First-principles data

Within EAM (force field), PtPd5 [P-62m] (remark: without LO-TO splitting) is found to have a highest phonon wavenumber at q = 0 (without LO–TO splitting) of 204 1/cm.

Within r2SCAN, Al2Rh3Mo [P4/mmm, No. 123] (+1.5% uniaxial strain along [001], other dimensions held) (remark: doubtful: the average over energy may be far from the value at the Fermi level itself, and can even change the other way) is found to have an electronic density of states near the Fermi level (within about 0.2 eV) of 0.386 states/eV per atom.